First-principles data

r2SCAN+rVV10 gives the band of the bend of OH bonded to Si (mixed with the Si-O stretch of OH bonded to Si; one mode per cell) at the reacting site before the step O-MoCl4* + N2H4 → O-MoCl3(NHNH2)* + HCl (earlier: MoCl5 binds at O-H and loses Cl as HCl) on alpha-cristobalite SiO$_{2}$ (101) surface carrying 4.9 × 10¹⁴ single silanols/cm² (cell area 1.6 nm²) (remark: such values missed their lab check in r2SCAN+rVV10) a harmonic vibrational frequency of 897 cm-1.